* Cu4NiTa (F-43m, #216): HSE06 density of states N(E) averaged over approximately E_F ± 0.4 eV 0.373 states/eV per atom